Calculated properties

Formula & Case & Method & Remark & Activation energy of the vacancy hop relative to that of Ta itself (difference in barriers minus vacancy binding) [eV] \\
\hline
Au substituted at the Ta position in non-crystalline Ni$_{50}$Ta$_{50}$ & arithmetic mean over sites & r²SCAN & this method missed its lab check; a learned potential made the glass; only 2 sites gave a value; sites were chosen for an easy hop of the host's atom & 0.09 \\